Simulation summary

* CaMgYZn(110) surface in F$\bar{4}$3m, film thickness 5.2 Å: PBEsol E$_{vac}$ − E$_F$ 3.21 eV
* Sb$_2$OS$_2$(110) surface in Cmc2$_1$, film thickness 11.1 Å: PBEsol E$_{vac}$ − E$_{CBM}$ 4.08 eV
* Ti$_2$InS in R$\bar{3}$m, point defect Hf$_{\mathrm{Ti}}$, substituted fraction x = 1/14: r2SCAN+SOC (remark: doubtful: it includes the strain energy of another functional's geometry) ΔE$_{sub}$ 0.19 eV
* TiVO4 in P21/m, (001) surface, 17.9 Å film: HSE06 calculated bandgap energy 2.70 eV
* LaRu$_2$P$_2$(101) surface in I4/mmm, film thickness 3.8 Å: vdW-DF-cx E$_{vac}$ − E$_F$ 4.26 eV
* Al$_2$SbBi, (110)-oriented film, with a thickness of about 9 Å: HLE17 E$_{vac}$ − E$_{CBM}$ 4.46 eV
* RbLiSe in P4/nmm, point defect V$_{\mathrm{Li}}^{0}$, 24 atoms per supercell: HSE06 calculated widest band gap in the vicinity of the Fermi level 3.140 eV, calculated gap between the highest occupied and lowest unoccupied levels 0.000 eV, total magnetization of the cell 0.995 μ_B, maximum local spin moment 0.142 μ_B
* In$_3$Ga$_2$N$_5$ in I$\bar{4}$m2, point defect O$_{\mathrm{N}}$ (next to 4 Ga), substituted fraction x = 1/25: PBEsol ΔE$_{sub}$ -2.07 eV